amorphous SiO2 with 4.1 OH groups per square nanometer, reaction O-H* + O-Ru(C5H5)* → (O)2Ru* + CpH (later ligand exchange; following O-H* + RuCp2 → O-Ru(C5H5)* + CpH; the grafted Ru is bonded to one O and one OH of the surface), 1.45 nm² supercell
functional: ωB97M-V//r²SCAN+rVV10
remark: r2SCAN+rVV10 missed its lab check on barriers; a spin crossing wasn't calculated; may be largely strain; one patch of a glass that a learned potential made
activation barrier: 1.36 eV
reverse barrier (from the adsorbed products): 0.32 eV
overall barrier (largest rise from any state to a later one, desorption included): 3.72 eV

OH-passivated Si(111) with one OH per outermost Si atom, etch step (*Si)3Si(OH) + HCl(g) → (*Si)3SiCl + H2O(g) (HCl replacing OH), cell area 1.15 nm²
functional: rev-vdW-DF2//r²SCAN+rVV10
remark: r2SCAN+rVV10 missed its lab check on barriers; a higher saddle may lie on the way; a lower path may exist; the saddle covers only a later part of the step
activation barrier (from the start of the path): 0.54 eV
transition-state energy (relative to the separated reactants): -0.03 eV